Simulation summary

r2SCAN+rVV10 on r2SCAN geometries gives cleavage through a sheet of Ge on Al sites in the (111) plane of Al (Fm-3m) (3.63 Ge per nm² or 1 per 4 primitive cells of the plane, neutral cell, cut between atomic planes 2.30 Å apart) (remark: the same calculation in r2SCAN missed its lab check) a change in relaxed ideal work of fracture per Ge atom (energy at the new surface minus that in the bulk, negative if embrittling) of -0.40 eV and a relaxed (W_sep − W_sep,pure)/W_sep,pure of -10.5 %.

r2SCAN+rVV10 on rescaled PBEsol geometries gives cleavage through a sheet of Ge on Co sites in the (0001) plane of Co (P63/mmc) (4.78 Ge per nm² or 1 per 4 primitive cells of the plane, neutral cell, cut between atomic planes 1.98 Å apart) (remark: the same calculation in PBEsol missed its lab check) a change in relaxed ideal work of fracture per Ge atom (energy at the new surface minus that in the bulk, negative if embrittling) of -1.18 eV and a relaxed (W_sep − W_sep,pure)/W_sep,pure of -17.6 %.